{"compound": "bare W(110)", "system": "reaction HfCl4 → HfCl3* + Cl* at a full inhibitor layer of butylamine (bound by BuNH2 → C4H10N* + ½ H2; 6.1 per nm²), less one molecule per cell,, 1.48 nm² cell, gas at 10 Pa", "method": "transition-state theory on r²SCAN+rVV10", "remark": "not checked against measurements; from a constrained structure, not a true saddle; the inhibitors move aside, over an unknown barrier; the top may be a constrained point on the way into the layer; the top of the way in, as none of the reaction's own was located; with estimated vibrations", "log10 of the pre-exponential factor for the reaction from the adsorbed state in s⁻¹ at 250 °C": 11.6}
{"compound": "non-crystalline HfO2 (OH coverage 6.7 nm⁻²) carrying the adduct of O-H* + Ru(cymene)(chd) → O-Ru(cymene)(chd·H)*", "system": "reaction Ru(cymene)(chd·H)* + H2 → RuH(cymene)(chd·H)* + H* (with that H on an atom that held the fragment), 1.19 nm² cell, gas at 10 Pa", "method": "transition-state theory on r²SCAN+rVV10", "remark": "not checked against measurements; a lower path may exist; one patch of a glass that a learned potential made; with estimated vibrations", "log10 of the pre-exponential factor for the reaction from the adsorbed state in s⁻¹ at 250 °C": 12.6, "log10 k_fwd (k_fwd in s⁻¹, adsorbed reactant) at 250 °C": -2.2}
{"compound": "clean Cu(111)", "system": "reaction HfCl4 → HfCl3* + Cl* at a full inhibitor layer of hexafluoroacetylacetone (enol) (bound by Hhfac → C5HO2F6* + ½ H2; 2.7 per nm²), 1.48 nm² cell, gas at 10 Pa", "method": "transition-state theory on r²SCAN+rVV10", "remark": "not checked against measurements; from a constrained structure, not a true saddle; the inhibitors move aside, over an unknown barrier; the top may be a constrained point on the way into the layer; with estimated vibrations", "log10 of the pre-exponential factor for the reaction from the adsorbed state in s⁻¹ at 250 °C": 13.1, "log10 k_fwd (k_fwd in s⁻¹, adsorbed reactant) at 250 °C": 7.0}
{"compound": "clean Ru(0001)", "system": "reaction [C4H9S]* + SiH2(NEt2)2 → NEt2* + [C4H9S]SiH2(NEt2) (SiH2(NEt2)2 = bis(diethylamino)silane) at a full inhibitor layer of butanethiol (bound by BuSH → C4H9S* + ½ H2; 5.7 per nm²), less one molecule per cell,, 1.57 nm² cell, gas at 10 Pa", "method": "transition-state theory on r²SCAN+rVV10", "remark": "not checked against measurements; from a constrained structure, not a true saddle; with estimated vibrations", "log10 of the pre-exponential factor for the reaction from the adsorbed state in s⁻¹ at 250 °C": 11.4, "log10 k_fwd (k_fwd in s⁻¹, adsorbed reactant) at 250 °C": -16.1}
{"compound": "a-Al2O3 with a surface OH coverage of 7.2 per nm²", "system": "reaction O-[C10H23Si]* + MoO2Cl2 → O-MoOCl2(O[C10H23Si])* at a full inhibitor layer of (dimethylamino)dimethyl(octyl)silane (bound by SiMe2(nOct)(NMe2) + H* → SiC10H23* + C2H7N; 2.7 per nm²), 1.11 nm² cell, gas at 10 Pa", "method": "transition-state theory on r²SCAN+rVV10", "remark": "not checked against measurements; an unconfirmed saddle; one patch of a glass that a learned potential made; the slab has a lower form; with estimated vibrations", "log10 of the pre-exponential factor for the reaction from the adsorbed state in s⁻¹ at 400 °C": 10.8, "log10 k_fwd (k_fwd in s⁻¹, adsorbed reactant) at 400 °C": 1.2}
{"compound": "a-SiO2 with a surface OH coverage of 4.1 per nm²", "system": "reaction O-H* + Ir(MeCp)(chd) → O-Ir(MeCp)(chd·H)* (Ir(MeCp)(chd) = (1,3-cyclohexadiene)(methylcyclopentadienyl)iridium) at a full inhibitor layer of (dimethylamino)trimethylsilane (bound by SiMe3(NMe2) + H* → SiC3H9* + C2H7N; 2.8 per nm²), less one molecule per cell,, 1.45 nm² cell, gas at 10 Pa", "method": "transition-state theory on r²SCAN+rVV10", "remark": "not checked against measurements; one patch of a glass that a learned potential made; the slab has a lower form; with estimated vibrations", "log10 of the pre-exponential factor for the reaction from the adsorbed state in s⁻¹ at 250 °C": 12.7, "log10 k_fwd (k_fwd in s⁻¹, adsorbed reactant) at 250 °C": -7.2}
{"compound": "clean Pt(111)", "system": "reaction MoCl5 → MoCl4* + Cl* at a full inhibitor layer of butylphosphonic acid (bound by BuPO3H2 → PC4H10O3* + ½ H2; 4.8 per nm²), 1.67 nm² cell, gas at 10 Pa", "method": "transition-state theory on r²SCAN+rVV10", "remark": "not checked against measurements; from a constrained structure, not a true saddle; the inhibitors move aside, over an unknown barrier; the top may be a constrained point on the way into the layer; with estimated vibrations", "log10 of the pre-exponential factor for the reaction from the adsorbed state in s⁻¹ at 400 °C": 13.6, "log10 k_fwd (k_fwd in s⁻¹, adsorbed reactant) at 400 °C": -4.4}
{"compound": "amorphous MoO3 with 4.1 OH per nm² (a model of molybdenum's native oxide)", "system": "reaction Ru(tmm)(CO)3 → Ru(tmm)(CO)2* + CO (Ru(tmm)(CO)3 = tricarbonyl(trimethylenemethane)ruthenium) at a full inhibitor layer of butanethiol (bound by BuSH + OH* → C4H9S* + H2O; 4.1 per nm²), less one molecule per cell,, 1.46 nm² cell, gas at 10 Pa", "method": "transition-state theory on r²SCAN+rVV10", "remark": "not checked against measurements; from a constrained structure, not a true saddle; one patch of a glass that a learned potential made; with estimated vibrations", "log10 of the pre-exponential factor for the reaction from the adsorbed state in s⁻¹ at 250 °C": 14.0, "log10 k_fwd (k_fwd in s⁻¹, adsorbed reactant) at 250 °C": -6.5}
{"compound": "clean Mo(110)", "system": "reaction C6H5S* + H2 → PhSH + H* at a full inhibitor layer of benzenethiol (bound by PhSH → C6H5S* + ½ H2; 2.0 per nm²), 1.54 nm² cell, gas at 10 Pa", "method": "transition-state theory on r²SCAN+rVV10", "remark": "this method missed its lab check on layers' densities and losses; includes a rearrangement of the surface; the products lie above the transition state; the saddle covers only an earlier part of the step; the saddle may be that of another motion", "log10 of the pre-exponential factor for the reaction from the adsorbed state in s⁻¹ at 250 °C": 13.6}
{"compound": "TiN(100) (clean surface)", "system": "reaction [C5H7O2]* + MoF6 → F* + [C5H7O2]MoF5* at a full inhibitor layer of acetylacetone (enol) (bound by Hacac → C5H7O2* + ½ H2; 3.4 per nm²), 1.78 nm² cell, gas at 10 Pa", "method": "transition-state theory on r²SCAN+rVV10", "remark": "not checked against measurements; each molecule is taken to wait as the bound ion; from a constrained structure, not a true saddle; its electronic state is in doubt; the adsorbed precursor is ionized, so this holds only at about one per cell; with estimated vibrations", "log10 of the pre-exponential factor for the reaction from the adsorbed state in s⁻¹ at 400 °C": 10.8, "log10 k_fwd (k_fwd in s⁻¹, adsorbed reactant) at 400 °C": -10.3}
{"compound": "Si0.5Ge0.5(100) carrying OH on the Si and H on the Ge of each dimer, alternately on either side of the row", "system": "reaction O-[C3H9Si]* + Ru(EtCp)2 → O-Ru(EtCp)* + [C3H9Si]EtCp (Ru(EtCp)2 = bis(ethylcyclopentadienyl)ruthenium) at a full inhibitor layer of (dimethylamino)trimethylsilane (bound by SiMe3(NMe2) + H* → SiC3H9* + C2H7N; 3.3 per nm²), less one molecule per cell,, 1.22 nm² cell, gas at 10 Pa", "method": "transition-state theory on r²SCAN+rVV10", "remark": "not checked against measurements; from a constrained structure, not a true saddle; one random arrangement of the alloy; with estimated vibrations", "log10 of the pre-exponential factor for the reaction from the adsorbed state in s⁻¹ at 250 °C": 12.3, "log10 k_fwd (k_fwd in s⁻¹, adsorbed reactant) at 250 °C": -38.8}
{"compound": "amorphous Ta2O5 with 4.7 OH/nm², functionalized by O-H* + MoOCl4 → O-MoOCl3* + HCl", "system": "reaction MoOCl3* + H2 → MoHCl3(OH)*, 1.27 nm² cell, gas at 10 Pa", "method": "transition-state theory on r²SCAN+rVV10", "remark": "not checked against measurements; one patch of a glass that a learned potential made; the precursor's own reaction is doubtful; the slab has a lower form; with estimated vibrations", "log10 of the pre-exponential factor for the reaction from the adsorbed state in s⁻¹ at 250 °C": 10.4, "log10 k_fwd (k_fwd in s⁻¹, adsorbed reactant) at 250 °C": -7.6}